Computed values

Crystal; System; Theory; Remark; Result
a shorted capacitor of tetragonal (P4mm) PbTiO3 (001) on SrO-ended SrRuO3(001) and under Pd(001); 17 cation planes thick, ending in TiO2, cubic perovskite SrRuO3 and fcc Pd strained to fit the film, abrupt single-domain model, at the bottom electrode; r2SCAN+rVV10; "this method missed its lab check; sensitive to spin; a band edge is near the Fermi level in r2SCAN+rVV10, so carriers may spill into the film; carriers spilled into the film in r2SCAN+rVV10, so barriers and fields reflect a pinned band edge, not the interface; includes any change in the interface's bonding"; "n-type Schottky barrier for P away from the electrode relative to P toward it 1.80 eV; effective screening length of the electrodes 0.148 Å"
zero-bias MIM junction of FE Hf0.5Zr0.5O2(001) (Pca2_1) with W(110) on both sides; 8 cation layers thick, ordered alloy under +1% biaxial strain, bcc W strained to match the film, abrupt interfaces, single domain, polarization relative to cubic fluorite; LDA on r2SCAN+rVV10 geometries; "the same calculation in r2SCAN+rVV10 missed its lab check; includes any change in the interface's bonding"; n-type Schottky barrier for P away from the electrode relative to P toward it -0.49 eV
(001)-oriented polar orthorhombic Hf0.5Zr0.5O2 (space group Pca2_1) between short-circuited titanium-terminated TiN(111) electrodes; 8 cation planes thick, ordered alloy, rock-salt TiN strained to fit the film, abrupt single-domain model, polarization counted from cubic fluorite, with 1/2 O added and 1/2 H added for each outermost cation at its top interface, at the bottom electrode; RPBE on r2SCAN+rVV10 geometries; "the same calculation in r2SCAN+rVV10 missed its lab check; includes any change in the interface's bonding"; n-type Schottky barrier for P away from the electrode relative to P toward it 0.55 eV
a shorted capacitor of wurtzite Al0.86B0.14N (0001) between Si-ended NiSi2(111) electrodes; 8 cation planes thick, ordered alloy with zigzag chains of the rarer cation, fluorite-type NiSi2 strained to fit the film, abrupt single-domain model; PBEsol on r2SCAN+rVV10 geometries; "the same calculation in r2SCAN+rVV10 missed its lab check; the electrode is strained by up to 5.8%; an electrode reconstructed; includes any change in the interface's bonding"; n-type Schottky barrier for P away from the electrode relative to P toward it -0.61 eV
zero-bias MIM junction of FE ZrO2(001) (Pca2_1) with W(110) on both sides; 8 cation planes thick, bcc W strained to fit the film, abrupt single-domain model, polarization counted from cubic fluorite, with 1/2 O removed and 1/2 F added for each outermost cation at its top interface, at the bottom electrode; r2SCAN+rVV10; "this method missed its lab check; includes any change in the interface's bonding"; "n-type Schottky barrier for P away from the electrode relative to P toward it -0.34 eV; effective screening length of the electrodes -0.026 Å"
wurtzite Al0.67Sc0.33N(0001) capacitor with short-circuited Mo(110) electrodes; 8 cation planes thick, ordered alloy with zigzag chains of the rarer cation, bcc Mo strained to fit the film, single domain, with Y in place of all the outermost cations at its top interface, at the bottom electrode; PBEsol with a finer k-mesh on r2SCAN+rVV10 geometries; "the same calculation in r2SCAN+rVV10 missed its lab check; an interface reacted; carriers spilled into the film in r2SCAN+rVV10, so barriers and fields reflect a pinned band edge, not the interface; includes any change in the interface's bonding"; n-type Schottky barrier for P away from the electrode relative to P toward it -0.51 eV
(001)-oriented polar orthorhombic Hf0.5Zr0.5O2 (space group Pca2_1) between short-circuited oxygen-terminated IrO2(100) electrodes; 8 cation planes thick, ordered alloy, rutile IrO2 strained to fit the film, abrupt single-domain model, polarization counted from cubic fluorite, with 1/2 O removed for each outermost cation at its top interface, at the top electrode; spin-polarized r2SCAN+rVV10 on geometries relaxed without spin; "the same calculation in r2SCAN+rVV10 missed its lab check; an electrode reconstructed; includes any change in the interface's bonding"; n-type Schottky barrier for P away from the electrode relative to P toward it 0.64 eV
shorted TiC/PbZr0.5Ti0.5O3/TiC ferroelectric capacitor (tetragonal P4mm film, all layers (001)-oriented); 17 cation planes thick, ending in (Zr,Ti)O2, ordered alloy, rock-salt TiC strained to fit the film, abrupt single-domain model; PBEsol on r2SCAN+rVV10 geometries; "the same calculation in r2SCAN+rVV10 missed its lab check; the electrode is strained by up to 7.7%; carriers spilled into the film in r2SCAN+rVV10, so barriers and fields reflect a pinned band edge, not the interface; includes any change in the interface's bonding"; n-type Schottky barrier for P away from the electrode relative to P toward it 1.09 eV